Computed values

r2SCAN+D3(BJ)-ATM gives a (110)-oriented surface of yttrium monoaluminate (YAlO3) (space group Pmc21) (thickness t = 11.8 Å) a VBM depth below vacuum of 6.3 eV. r²SCAN predicts that a (100)-oriented surface of Mg5In2Ga (space group I4/mmm) (thickness t = 8.9 Å) has an average nearest-neighbor distance ⟨dNN⟩ of 2.948 Å, a slab thickness between the outermost nuclei of 7.388 Å and a shortest interatomic contact of 2.807 Å. LDA predicts that the Si_N defect (site 1 of 4) in ordered In0.25Al0.75N (space group P21) (1 of 16 replaced) (remark: doubtful: it includes the strain energy of another functional's geometry) has an energy of substitution of 7.8 eV. PET-MAD-S 1.6 (machine-learned potential) gives Pt8Ge (space group I4/mmm) a bulk modulus B of 207 GPa.